Crystal & Symmetry & System & Functional & Remark & Result \\
\hline
tetragonal Li2CuSn2 & I4_1/amd & after r2SCAN structural relaxation & HSE & - & a-axis ρ₀λ figure of merit in the constant-mean-free-path approximation 16.4 ×10⁻¹⁶ Ω m²; (ρ₀λ)_c, constant mean free path 21.5 ×10⁻¹⁶ Ω m²; ρ×λ figure of merit (constant mean free path, from the isotropic average of the conductivity tensor) 17.8 ×10⁻¹⁶ Ω m² \\
monoclinic CuAl & C2/m & stoichiometric, monoclinic cell with β = 125° & r2SCAN + transition-state theory with r2SCAN vibrations & this method missed its lab check on diffusion in compounds; leaves out a mechanism that could be faster; a lower path may exist & Ea(Df.u., ∥ c, 300 °C) for net transport of whole formula units, non-tracer 2.02 eV; log10 of the mass-transport (not tracer) diffusion coefficient of whole formula units in cm²/s at 100 °C along the c axis -27.6; log10 of the mass-transport (not tracer) diffusion coefficient of whole formula units in cm²/s at 300 °C along the c axis -18.1; log10 of the mass-transport (not tracer) diffusion coefficient of whole formula units in cm²/s at 400 °C along the c axis -15.5; frequency factor D0 for net mass transport of complete formula units along [001], not tracer diffusion 0.5 cm²/s; activation volume of the effective mass-transport diffusion coefficient of complete formula units, non-tracer, ∥ c 0.52 atomic volumes \\
bare Rh(111) & - & surface Rh atom (bonded to 9 Rh, and to Cl of the adsorbate; level with the adsorbate-free surface's top heavy atom; one of 6 alike) beside reacted WCl6 (split into Cl5W (on Rh) and Cl (on Rh)), coverage 1.01 per nm² & PBEsol ΔSCF on r2SCAN+rVV10 geometries & its lab check passed, but had no case like this; other products may be lower & EB(Rh 3d5/2) (EF = 0, calibrated to one experimental line) 306.89 eV; Rh 3d5/2 relative binding energy (substrate line set to zero) -0.33 eV \\
CuI (110) & - & reaction Cu(TMEDA)* + I* → Cu vacancy + CuI(TMEDA)(g) (TMEDA = tetramethylethylenediamine) at a top Cu atom (originally bonded to 3 I), surface unit cell of 1.52 nm² & ωB97M-V//r2SCAN+rVV10 & not checked against measurements; includes a rearrangement of the surface; the vacancy's form may be peculiar to r2SCAN+rVV10 & energy change on desorption of the etch product 3.05 eV \\